Calculated properties

A (10-10)-oriented slab of cobalt (roughly 11 angstroms thick) was studied in LDA (VWN), where its magnetization M equals 1.65 μB per atom. Within MEAM (force field), MgAl4 [C2/m] is found to have a mean atomic volume of 17.8 Å³ per atom. A sheet of SnS was studied in PBEsol, where its ionization potential equals 4.48 eV. Ge substituting for C in C [Fd-3m] (1 in 54) was studied in PBEsol, where its cell length a equals 3.600 Å, its average nearest-neighbor distance at the 4-coordinate dopant site equals 1.769 Å and its relative variation of the volume per atom equals 3.671 %. Within r2SCAN+rVV10, the (001) face of pseudobrookite magnesium dititanate (15.2 Å thick) is found to have an ionization potential of 6.44 eV. Within r²SCAN, a neutral Cu-on-Al antisite defect in monoclinic AlCu [C2/m] (36-atom host supercell, Al-rich regime) (remark: doubtful: it includes the strain energy of another functional's geometry) is found to have an E_form of 0.22 eV. The (100) surface of HfO2 [P42/nmc] (5.3 Å film) was studied in HSE06@PBE, where its electron affinity χ equals 1.59 eV. Experimentally, HfO2 (phase not stated) has an electron affinity of 2.7 eV. A neutral Al-on-Hf antisite defect in rhombohedral Al3AuHf2 [R-3m] (24-atom host supercell) was studied in PBE, where its density of states within about 0.4 eV of the Fermi energy equals 0.528 states/eV per atom. Within HSE06@PBE, the (10-10) face of trigonal BaCa2F6 [P-3m1] (10.5 Å thick) is found to have an ionization potential of 8.68 eV. Within PBE, monoclinic MoNbO4 [P2_1/c] is found to have a mean nearest-neighbour (NN) distance of niobium for a coordination number of 6 of 2.051 Å. A Cl-for-S substitution (site 3 of 5) in monoclinic ordered Hf0.75Zr0.25S1.25Se0.75 [Pm] (1 in every 10 substituted) was studied in PBE+D3(BJ), where its cell length a equals 6.304 Å, its b-axis lattice constant equals 3.646 Å, its lattice constant c equals 11.82 Å, its average nearest-neighbor distance at the 3-coordinate dopant site equals 2.658 Å and its relative variation of the volume per atom equals -0.261 %. Within optB88-vdW, the (110) face of cubic cesium hexafluorosilicate [Fm-3m] (12.5 Å thick) is found to have an ionization potential of 8.15 eV. Within PBE, a 2D form of ordered Hf0.5Zr0.5SnN2Cl2 is found to have an E_f of -0.98 eV/atom. SnSi2Ge3 [P3m1] was studied in revPBE (remark: doubtful: it includes the strain energy of another functional's geometry), where its E_f equals 0.11 eV/atom. Within PBEsol, the (001) surface of TiGeSi [C2/c] (8.6 Å film) is found to have an avg. NN distance rNN of 2.546 Å, a film thickness (nucleus to nucleus) of 6.852 Å and a shortest nearest-neighbor distance of 2.466 Å. Within r²SCAN, Sc3InSi4O14 [C2] (remark: doubtful: it includes the strain energy of another functional's geometry) is found to have a mixing enthalpy with respect to C2/m In2Si2O7 and C2/m Sc2Si2O7 of 2.174 meV atom⁻¹. Within HSE06@PBE, the (110) face of vacancy-ordered double perovskite cesium hexachlorostannate [Fm-3m] (14.6 Å thick) is found to have a calculated lowest direct bandgap of 4.037 eV. Experiment gives bulk Cs2SnCl6 (vacancy-ordered double perovskite, Fm-3m) a band gap of 3.9 eV. The (111) face of ceria (CeO2) [Fm-3m] (6.3 Å thick) was studied in SevenNet-0 (machine-learned potential), where its γ_surf equals 0.65 J/m^2. When CeO2 (Fm-3m) is measured, the mean surface energy is 0.86 J/m² (surface enthalpy, hydrated surface, averaged over facets, calorimetry on nanoparticles). Within TASK, InGa3Se2S2 [P3m1] is found to have a calculated width of the largest electronic gap close to EF of 2.076 eV and a calculated ε(lowest unoccupied) − ε(highest occupied) of 2.076 eV. A 2D form of monoclinic ordered W0.5Mo0.5SSe [Cm] (1-layer-thick film) was studied in r2SCAN+D3(BJ), where its avg. NN distance rNN equals 2.445 Å, its geometric thickness (center to center of the outermost atoms) equals 3.357 Å, its cell length a equals 3.233 Å and its b-axis lattice constant equals 5.602 Å. Within HSE06@PBE, the (11-20) face of trigonal GaIn2P3 [P3m1] (8.1 Å thick) is found to have an electron affinity χ of 3.73 eV. Within PBE, the (11-20) face of hexagonal tungsten mononitride [P-6m2] (4.3 Å thick) is found to have a density of states within about 0.2 eV of the Fermi energy of 0.672 states/eV per atom. Within PBEsol, a N-for-O substitution (next to 1 Ir) in tetragonal IrKLaO4 [I4mm] (25% N-doped) (remark: doubtful) is found to have a density of states within about 0.4 eV of the Fermi energy of 0.759 states/eV per atom. A Sb-for-Ga substitution in A15 GaNb3 (1 in every 8 substituted) was studied in PBEsol, where its density of states within about 0.4 eV of the Fermi energy equals 1.200 states/eV per atom.